DFT results

* orthorhombic CaGe₂O₅: HSE net magnetic moment μ 0.00 Bohr magnetons per atom
* Sc4PtTe (Pnma): r²SCAN net magnetic moment μ 0.00 Bohr magnetons per atom
* La₂Pt₃Sn₅ (Ibam): r²SCAN net magnetic moment μ 0.00 Bohr magnetons per atom
* double perovskite Sr₂CoNbO₆ (Fm3̄m): HSE net magnetic moment μ 0.00 Bohr magnetons per atom
* Dy2MgTiO6 (P21/c): r²SCAN (remark: 4f moments left out) net magnetic moment μ 0.00 Bohr magnetons per atom
* pyrochlore gadolinium ruthenate: r²SCAN (remark: the magnetic order is undecided) net magnetic moment μ 0.00 Bohr magnetons per atom
* Y₂SiTe (R3̄m): r²SCAN net magnetic moment μ 0.00 Bohr magnetons per atom
* FeCo4Al3 (Im-3m): r²SCAN net magnetic moment μ 0.62 Bohr magnetons per atom
* Cu₁₆Zn₈ZrSi₇S₃₂ (Cm): r²SCANh net magnetic moment μ 0.00 Bohr magnetons per atom
* MoSi2-type Zr₂Cu: r²SCAN+rVV10 net magnetic moment μ 0.00 Bohr magnetons per atom
* NiZnGa (P4/nmm): r²SCAN+rVV10 net magnetic moment μ 0.00 Bohr magnetons per atom
* Cd12Zn3PdTe16 (I-42m): r²SCAN+rVV10 net magnetic moment μ 0.00 Bohr magnetons per atom